Simulation summary

We ran DFT-r2SCAN on Pt$_{3}$CuZn$_{4}$ (101) (I4/mmm) and found that its work function Φ is 4.5 eV. We ran DFT-r2SCAN on the (001) surface of PuTa2Ru3 (P4/mmm) and found that its E$_{surf}$ is 1.9 J m⁻². When LiAg$_{7}$Ga$_{8}$O$_{16}$ (C2/m) is calculated with r2SCANh, the magnetic moment is 0.0 Bohr magnetons per atom. When interstitial Cu in Al4Si (I4/m) is calculated with DFT-r2SCAN (remark: sensitive to the k-mesh, with the framework broken), the E$_{bind}$ (single Cu interstitial) is -1.28 eV.